Computed values

Task: estimate the LDA (VWN) result for triclinic CdOZnZr4 (P-1, #2).
Answer: density of states within about 0.4 eV of the Fermi level 0.832 states/eV per atom

Q: What does r²SCAN+D3(BJ)-ATM give for mercury-site lithium in triclinic Ga2HgSe3Te (P1, #1) (1 in every 5 substituted) (remark: doubtful: it includes the strain energy of another functional's geometry)?
A: The substitution energy is -0.89 eV.

Q: What does DFT-PBEsol give for a neutral palladium monovacancy in orthorhombic In4NiPd (Fmmm, #69) (24-atom supercell, referenced to the pure elements)?
A: The formation energy is 1.26 eV.

Q: What does DFT (r2SCAN) give for a neutral tin-on-silicon antisite (site 4 of 5) in monoclinic ordered Sn0.2Si0.8 (Cm, #8) (30-atom supercell, Sn-rich conditions)?
A: The formation energy is 0.49 eV.

When MgGeO3 (phase not stated) is measured, the formation enthalpy is -1208.3 kJ/mol (298 K).
Q: What does SevenNet-0 (machine-learned potential) give for ilmenite-type magnesium metagermanate?
A: The formation energy is -2.16 eV per atom.

Task: estimate the DFT (r2SCAN) result for Pt substituting for Ag in La2AgCu (Pmn21) (1 in 8).
Answer: substitution energy -2.21 eV

Task: estimate the hybrid DFT (HSE06) result for tetragonal MgPt4Sc5 (1 1 0) (P4/mmm, #123) (film thickness 9.4 Å) (remark: doubtful: it includes the strain energy of another functional's geometry).
Answer: surface energy 1.21 J/m²

Q: What does DFT-PBEsol give for triclinic As2BaSe6Te2 (1 1 0) (P-1, #2) (film thickness 4.3 Å)?
A: The ionization energy is 4.68 eV.

Task: estimate the DFT-PBEsol result for indium-site lead (site 2 of 3) in hexagonal AuBiIn4Ni6 (P-6m2, #187) (1 in every 12 substituted).
Answer: substitution energy 0.41 eV

Task: estimate the DFT (r2SCAN) result for monoclinic AuIn4Pd7 (Cm, #8) (middle dopant–dopant configuration).
Answer: lattice constant a 11.38 Å, lattice constant b 8.463 Å, lattice constant c 10.02 Å and shortest distance between the two Au atoms 3.634 Å

Task: estimate the r²SCAN+SOC result for a neutral Ti-on-Cu antisite in TiPdCuIn (F-43m) (32-atom cell).
Answer: density of states within about 0.4 eV of the Fermi level 0.543 states/eV per atom

Task: estimate the HISS result for a neutral zinc monovacancy (site 1 of 2) in monoclinic MgO4SnZn2 (Cm, #8) (calculated in a cell of 32 atoms).
Answer: calculated widest gap near the Fermi level 1.571 eV and calculated gap between filled and empty levels 1.571 eV